Computed values

In3AlP2As2 (Amm2) by HSE06 => largest P–ligand distance in the first coordination shell 2.591 angstrom
B4P2AsSb (Pmm2), at 5 GPa by r²SCAN => largest P–ligand distance in the first coordination shell 1.997 angstrom, relative volume variation -3.232 %
InAl7N5AsP2 (Pm), -2% axial strain in the [010] direction by r²SCAN => largest P–ligand distance in the first coordination shell 2.394 angstrom
InAlPSb (Pmm2), ε_biax = -3% in the (001) plane by r²SCAN => largest P–ligand distance in the first coordination shell 2.566 angstrom, ε⊥ (normal to the (001) plane) 2.981 %
MoPAs (Cmc21), ε_biax = -2.25% in the (001) plane by r²SCAN => largest P–ligand distance in the first coordination shell 2.483 angstrom, ε⊥ (normal to the (001) plane) 1.634 %
β-WP2 by r²SCAN => largest P–ligand distance in the first coordination shell 2.158 angstrom
In4NSbPAs (Cm), +1.5% axial strain in the [010] direction by r²SCAN => largest P–ligand distance in the first coordination shell 2.595 angstrom, avg. transverse strain εT -0.431 %
Al3Ga2PAs4 (Imm2) by HSE06 => largest P–ligand distance in the first coordination shell 2.402 angstrom
monoclinic NiP2 (C2/c), -1.5% biaxial strain in the (010) plane by r²SCAN => largest P–ligand distance in the first coordination shell 2.212 angstrom, ε⊥ (normal to the (010) plane) 0.574 %
VP4 (C2/c), ε_biax = -0.8% in the (100) plane by r²SCAN => largest P–ligand distance in the first coordination shell 2.412 angstrom, ε⊥ (normal to the (100) plane) 0.387 %
Al4P2AsSb (Amm2) by r²SCAN => largest P–ligand distance in the first coordination shell 2.444 angstrom
SrCa5P3At3 (Cm), under 3 GPa by r²SCAN => largest P–ligand distance in the first coordination shell 2.945 angstrom, relative volume variation -7.252 %